compound & case & theory & remark & bulk-normalized polar displacement at the slab center (component along the bulk polarization) [%] & in-plane polar displacement of cations relative to anions at the film centre (magnitude) [Å] & cation off-centering with respect to the anion sublattice in the middle of the film, toward the positive face [Å] \\
\hline
a free-standing (0001) film of 6 cation layers cut from wurtzite (P63mc) AlN & 2×2 cell, with 1 × (NH2⁻ added on the positive face and H⁺ added on the negative face) per 33 Å² cell & r2SCAN+rVV10 & not checked against measurements; without spin, though a triplet is lower in r2SCAN+rVV10; it may have no barrier to the lower form; only metastable & 82 & 0.000 & 0.480 \\